DFT results

At the mBEEF level, PuOs2Sn2 (I4/mmm) (remark: doubtful: it includes the strain energy of another functional's geometry) shows a formation enthalpy of 0.19 eV atom⁻¹.
According to PET-OMAD-S (machine-learned potential), Pt2SiGe2 (R3m) has a formation enthalpy of 0.10 eV atom⁻¹.
At the PET-MAD-S 1.6 (machine-learned potential) level, Li3ClI2 (Imm2) shows a formation enthalpy of -1.69 eV atom⁻¹.
According to r²SCAN, NpB2Si (R-3m) (remark: doubtful: it includes the strain energy of another functional's geometry) has a formation enthalpy of 0.09 eV atom⁻¹.
According to MS1, CsAgAu2Se2 (C2/m) (remark: doubtful: it includes the strain energy of another functional's geometry) has a formation enthalpy of -0.51 eV atom⁻¹.
According to LDA, CdZn5S4Te2 (R3) has a formation enthalpy of -0.68 eV atom⁻¹.
According to AM05, NbMoIr2Co4 (Amm2) (remark: doubtful: it includes the strain energy of another functional's geometry) has a formation enthalpy of -0.25 eV atom⁻¹.
According to r²SCAN, TmZnIn (P63/mmc) has a formation enthalpy of -0.44 eV atom⁻¹.
According to MACE-MPA-0 (machine-learned potential), RuPd4CoSi3 (Amm2) has a formation enthalpy of -0.55 eV atom⁻¹.
At the SevenNet-l3i5 (machine-learned potential) level, ZrNi6Zn (P-6m2) shows a formation enthalpy of -0.29 eV atom⁻¹.
According to LAK, WAs2 (C2/m) (remark: doubtful: it includes the strain energy of another functional's geometry) has a formation enthalpy of 0.06 eV atom⁻¹.
According to WC, SrLa4Mg (P4/mmm) has a formation enthalpy of 0.01 eV atom⁻¹.
According to r²SCAN, GaN4 (C2/m) (remark: doubtful) has a formation enthalpy of 0.57 eV atom⁻¹.
According to GGA-PBEsol, Mg2PbSnSe4 (Pmm2) has a formation enthalpy of -0.83 eV atom⁻¹.
According to r²SCAN, Sc4PdAg2Ga (R-3m) has a formation enthalpy of -0.56 eV atom⁻¹.
According to r²SCAN+D3(BJ), AgAuCl4 (C2/m) has a formation enthalpy of -0.51 eV atom⁻¹.